Calculated properties

According to DD-RSH-CAM, an interstitial P atom in MgZn<sub>3</sub>Se<sub>4</sub> in #215 (alloy with ordered site occupancies) (remark: the guest may have taken a host atom's site) has a distance from the P atom to its nearest neighbour, Se (charge +3) of 2.26 Å.